First-principles data

Q: What does DFT (r2SCAN) give for Mn8CoNiPt6 (space group Cmcm)?
A: The magnetic moment is 0.00 μ_B/atom.

Q: What does DFT (r2SCAN) give for TaNbC (space group Pmc2_1)?
A: The magnetic moment is 0.00 μ_B/atom.

Task: estimate the DFT (r2SCAN) result for Na3NiAg2Sn3 (space group P-62m).
Answer: magnetic moment 0.00 μ_B/atom

Q: What does DFT (r2SCAN) give for CsHf2N3 (space group P6_3/mmc)?
A: The magnetic moment is 0.00 μ_B/atom.

Q: What does DFT (r2SCAN) give for SnNb8O21 (space group P2/c)?
A: The magnetic moment is 0.00 μ_B/atom.

Task: estimate the DFT (r2SCAN) result for Ca7Sn3O2 (space group Cmmm).
Answer: magnetic moment 0.00 μ_B/atom

Task: estimate the DFT (r2SCAN) result for Ba7NiIr8F48 (space group P1) (remark: the magnetic order is undecided).
Answer: magnetic moment 0.16 μ_B/atom

Task: estimate the r2SCAN+rVV10 result for HfAsSe (space group P4/nmm).
Answer: magnetic moment 0.00 μ_B/atom

Task: estimate the DFT (r2SCAN) result for BaAlSi (space group P-6m2).
Answer: magnetic moment 0.00 μ_B/atom

Task: estimate the DFT (r2SCAN) result for Ca4Rh3Cu3Ga2 (space group R-3m).
Answer: magnetic moment 0.00 μ_B/atom

Task: estimate the DFT (r2SCAN) result for KLaNi4As4 (space group P4/mmm).
Answer: magnetic moment 0.00 μ_B/atom

Task: estimate the r2SCAN+rVV10 result for CdRh2Se4 (space group Fd-3m).
Answer: magnetic moment 0.00 μ_B/atom

Task: estimate the DFT (r2SCAN) result for Ti2NbPt6 (space group Immm).
Answer: magnetic moment 0.00 μ_B/atom

Q: What does r2SCAN+rVV10 give for Li9Ba2Cu19 (space group P-3m1) (remark: the magnetic order is undecided)?
A: The magnetic moment is 0.01 μ_B/atom.

Task: estimate the r2SCAN+D4 result for Ta9S (space group P4/nmm).
Answer: magnetic moment 0.00 μ_B/atom

Task: estimate the DFT-PBEsol result for Ta20Si13 (space group C2/c).
Answer: magnetic moment 0.00 μ_B/atom